A Si dangling bond (backed by three Si, a centre of the Pb family) near the interface of SiO2 on Si(110) (0.7 Å into the Si from interface 2, total charge 0, reaction: Si• + H2O → Si-OH + H) was studied in DFT-r2SCAN (remark: one path at one site in one model; the bonds that change differ from those named; the released atom ends up bonded, not free; the products have a lower arrangement; not checked against measurements), where its energy change from the isolated neutral dangling bond and gaseous H2O to the final state equals 0.47 eV.

Within LC-ωPBE, near-interface Si dangling bond (back bonds: 2 Si, 1 O) in HfO2 on Si(001) (0.4 Å into the Si from interface 1, the upper (001) face of Si against HfO2, total charge 0, reaction: Si• + H2O → Si-OH + H) (remark: one path at one site in one model; the released atom ends up bonded, not free; an end point may not be fully relaxed; not checked against measurements) is found to have an energy change from the isolated neutral dangling bond and gaseous H2O to the final state of -0.27 eV.